Task: estimate the r²SCAN result for Co6 Ge6 Li1 (10-11) (P6/mmm, no. 191) (d_slab = 3.7 Å).
Answer: surface energy γ 1.54 J m-2

Task: estimate the PET-MAD-S 1.6 (machine-learned potential) result for In2 Sn2 Sr3 (1 0 0) (Immm, no. 71) (d_slab = 11.4 Å).
Answer: surface energy γ 0.74 J m-2

Task: estimate the GGA-PBEsol result for Ru5 V7 (0 1 0) (Cmmm, no. 65) (d_slab = 12.6 Å).
Answer: surface energy γ 2.73 J m-2

Task: estimate the r²SCAN result for Cr1 P1 Pd1 (10-10) (P-62m, no. 189) (d_slab = 5.5 Å).
Answer: surface energy γ 1.37 J m-2

Q: What does GAM give for the (001) surface of BaTiO3 (C2/m) (12.1 Å film) (remark: doubtful: it includes the strain energy of another functional's geometry)?
A: The surface energy γ is 0.60 J m-2.

Q: What does GGA-PBEsol give for the (100) surface of MnFe3 (I4/mmm) (5.1 Å film) (remark: doubtful)?
A: The surface energy γ is 3.59 J m-2.

Task: estimate the r2SCAN+D3(BJ)+SOC result for the (001) surface of cubic CaZrF6 (Fm-3m) (12.8 Å film).
Answer: surface energy γ 0.39 J m-2

Q: What does PET-OMat-S (machine-learned potential) give for the (110) surface of Rh3Ni (Pmmm) (8.6 Å film)?
A: The surface energy γ is 1.95 J m-2.